{"compound": "SrAs₂Se₂S₂", "space_group": "P1, triclinic", "method": "PET-OMAD-S (machine-learned potential)", "aggregate shear-wave velocity V_S [km/s]": 1.483, "Debye temperature derived from elastic moduli [K]": 165.6}
{"compound": "In3GaN2SbP", "space_group": "Cm", "method": "GGA-PBEsol", "aggregate shear-wave velocity V_S [km/s]": 2.236, "Debye temperature derived from elastic moduli [K]": 272.7}
{"compound": "ZrTiPbO₂", "space_group": "Cmcm, orthorhombic", "method": "GGA-PBEsol", "remark": "doubtful", "aggregate shear-wave velocity V_S [km/s]": 2.325, "Debye temperature derived from elastic moduli [K]": 311.6}
{"compound": "Ba4LiAg3P4", "space_group": "Imm2", "method": "MACE-MPA-0 (machine-learned potential)", "aggregate shear-wave velocity V_S [km/s]": 2.374, "Debye temperature derived from elastic moduli [K]": 264.5}
{"compound": "K₂CaCdBiSb", "space_group": "I2₁2₁2₁, orthorhombic", "method": "PET-MAD-S 1.6 (machine-learned potential)", "aggregate shear-wave velocity V_S [km/s]": 1.742, "Debye temperature derived from elastic moduli [K]": 174.8}
{"compound": "Ti6MoW3Al2", "space_group": "I4mm", "method": "PET-OMat-S (machine-learned potential)", "aggregate shear-wave velocity V_S [km/s]": 2.079, "Debye temperature derived from elastic moduli [K]": 276.4}
{"compound": "CaCoSn", "space_group": "P4/nmm, tetragonal", "method": "GGA-PBEsol", "aggregate shear-wave velocity V_S [km/s]": 2.297, "Debye temperature derived from elastic moduli [K]": 273.9}
{"compound": "BeCd₃Te₃S", "space_group": "Cm, monoclinic", "method": "GGA-PBEsol", "aggregate shear-wave velocity V_S [km/s]": 1.855, "Debye temperature derived from elastic moduli [K]": 203.7}
{"compound": "Ca₂Pt₅AuAl₄", "space_group": "Cmmm, orthorhombic", "method": "PET-OMAD-S (machine-learned potential)", "aggregate shear-wave velocity V_S [km/s]": 2.449, "Debye temperature derived from elastic moduli [K]": 312.4}
{"compound": "Pb₃Si₃Ge₂", "space_group": "Pmm2, orthorhombic", "method": "PET-MAD-S 1.6 (machine-learned potential)", "aggregate shear-wave velocity V_S [km/s]": 1.909, "Debye temperature derived from elastic moduli [K]": 209.4}
{"compound": "Ca₂Rh₃Co", "space_group": "R3̄m, rhombohedral", "method": "GGA-PBEsol", "aggregate shear-wave velocity V_S [km/s]": 2.599, "Debye temperature derived from elastic moduli [K]": 340.2}
{"compound": "Zr6In3CAs2", "space_group": "Cm", "method": "MACE-MPA-0 (machine-learned potential)", "aggregate shear-wave velocity V_S [km/s]": 2.590, "Debye temperature derived from elastic moduli [K]": 311.3}
{"compound": "FrKBrCl", "space_group": "P2/m", "method": "GGA-PBEsol", "aggregate shear-wave velocity V_S [km/s]": 1.311, "Debye temperature derived from elastic moduli [K]": 128.1}
{"compound": "Be₂HgSSe₂", "space_group": "Cmc2₁, orthorhombic", "method": "GGA-PBEsol", "aggregate shear-wave velocity V_S [km/s]": 2.507, "Debye temperature derived from elastic moduli [K]": 311.7}
{"compound": "Sr₂BiNbO₆", "space_group": "C2/m, monoclinic", "method": "GGA-PBEsol", "aggregate shear-wave velocity V_S [km/s]": 2.781, "Debye temperature derived from elastic moduli [K]": 380.1}
{"compound": "Y₅ScSe₃S₃", "space_group": "Cm, monoclinic", "method": "PET-OMat-S (machine-learned potential)", "aggregate shear-wave velocity V_S [km/s]": 3.023, "Debye temperature derived from elastic moduli [K]": 355.9}
{"compound": "Ba2Ra4As3I3", "space_group": "P-1", "method": "GGA-PBEsol", "aggregate shear-wave velocity V_S [km/s]": 1.517, "Debye temperature derived from elastic moduli [K]": 143.9}
{"compound": "Pb₂Sn₂CdTe₅", "space_group": "P3m1, trigonal", "method": "GGA-PBEsol", "aggregate shear-wave velocity V_S [km/s]": 1.559, "Debye temperature derived from elastic moduli [K]": 161.8}
{"compound": "MgCd₂Zn₃S₆", "space_group": "Cm, monoclinic", "method": "GGA-PBEsol", "aggregate shear-wave velocity V_S [km/s]": 2.413, "Debye temperature derived from elastic moduli [K]": 290.1}
{"compound": "NbAu", "space_group": "Cmme, orthorhombic", "method": "GGA-PBEsol", "aggregate shear-wave velocity V_S [km/s]": 1.621, "Debye temperature derived from elastic moduli [K]": 212.1}
{"compound": "CdGaAlSTe₂Se", "space_group": "P1, triclinic", "method": "PET-MAD-S 1.6+D3(BJ) (machine-learned potential)", "aggregate shear-wave velocity V_S [km/s]": 2.019, "Debye temperature derived from elastic moduli [K]": 220.4}
{"compound": "BeAlSiPN₂", "space_group": "Cc, monoclinic", "method": "PET-OMat-S+D3(BJ) (machine-learned potential)", "aggregate shear-wave velocity V_S [km/s]": 5.783, "Debye temperature derived from elastic moduli [K]": 852.5}
{"compound": "ZnCd₃SSeTe₂", "space_group": "Cm, monoclinic", "method": "Stillinger-Weber (force field)", "aggregate shear-wave velocity V_S [km/s]": 2.174, "Debye temperature derived from elastic moduli [K]": 236.2}
{"compound": "CdZn₅STe₂Se₃", "space_group": "Cm, monoclinic", "method": "PET-OMAD-S (machine-learned potential)", "aggregate shear-wave velocity V_S [km/s]": 2.092, "Debye temperature derived from elastic moduli [K]": 239.9}